[rev-vdW-DF2] the reaction CH3CH2OH* → CH2CH2OH* + H* on Ru(0001) precovered with 5.9 Cl per nm², 1.02 nm² cell (remark: the barrier may be too high, as the path starts above the reactants' lowest state): transition-state C–H bond length for the bond being broken = 1.58 Å, modulus of the imaginary harmonic frequency of the transition structure on a rigid slab = 956 cm^-1, net Bader charge of the adsorbate at the transition state = -0.08 e, ZPE correction to E_a,fwd = -0.16 eV
[r2SCAN+rVV10//rev-vdW-DF2] ALD surface step MoO2F2* + B* → MoO2F* + BF* on Mo(110) with 23.2 nm⁻² of preadsorbed B, slab area 1.12 × 10⁻¹⁴ cm² per cell (remark: the same calculation in rev-vdW-DF2 missed its lab check on clean surfaces' barriers): activation energy relative to the separately adsorbed reactants = 1.19 eV, ΔΔE_TS (covered − clean, each vs. gas phase) = 2.32 eV